Computed values

CaSc2Au3 intermetallic (space group P4/mmm) by DFT-r2SCAN → mean net atomic charge of Ca from Bader analysis 1.38 e, mean net atomic charge of Sc from Bader analysis 1.66 e, mean net atomic charge of Au from Bader analysis -1.57 e
C4H7N3O4S (space group P2_1/c) by r2SCAN+rVV10 → mean net atomic charge of C from Bader analysis 0.70 e, mean net atomic charge of H from Bader analysis 0.38 e, mean net atomic charge of O from Bader analysis -1.39 e, mean net atomic charge of N from Bader analysis -1.32 e, mean net atomic charge of S from Bader analysis 4.02 e